{"formula": "Cmcm BaPd(010) on I4/mmm CaO2(001)", "xc": "r²SCAN+rVV10 with HSE06 band edges", "remark": "this method failed a lab check: a barrier's change between two metals on one substrate", "E_c − E_F at the interface [eV]": 1.76, "E_F − E_v at the interface [eV]": 3.35}
{"formula": "cubic BaMoO₃(100)/InSe(0001) [P6̄m2] interface", "xc": "r²SCAN+rVV10 with HSE06 band edges", "remark": "this method failed a lab check: a barrier's change between two metals on one substrate", "E_c − E_F at the interface [eV]": 0.02, "E_F − E_v at the interface [eV]": 1.08}
{"formula": "Ni₃Sb contact on AlAs(001)", "xc": "r²SCAN with HSE06 band edges", "remark": "this method failed its lab check", "E_c − E_F at the interface [eV]": 0.99, "E_F − E_v at the interface [eV]": 1.01}
{"formula": "GaN covered by B₂Hf₂O₇", "xc": "r²SCAN with hybrid band edges", "remark": "a learned potential made the glass; this method failed a lab check: barrier for electrons", "barrier height for electrons going from GaN to B₂Hf₂O₇ [eV]": 2.795}
{"formula": "Pt(001) deposited on Ta₂O₅(110)", "xc": "r²SCAN+rVV10 with HSE06 band edges", "E_c − E_F at the interface [eV]": 2.28, "measured": "Pt on Ta2O5: Schottky barrier for electrons = 0.7 eV (film, in Pt/Ta2O5/HfO2-x/Ti memristor stack)"}
{"formula": "Zr₂Cu contact on GaSb(001)", "xc": "r²SCAN with HSE06 band edges", "remark": "this method failed its lab check", "E_c − E_F at the interface [eV]": 0.31, "E_F − E_v at the interface [eV]": 0.23}
{"formula": "ZrNi₃ contact on Ga₂AsP(110)", "xc": "r²SCAN with HSE06 band edges", "remark": "this method failed its lab check", "E_c − E_F at the interface [eV]": 1.02, "E_F − E_v at the interface [eV]": 0.79}
{"formula": "CuZn on ZnO(0001)", "xc": "r²SCAN with HSE06 band edges", "remark": "this method failed its lab check", "E_c − E_F at the interface [eV]": 0.11, "E_F − E_v at the interface [eV]": 2.39}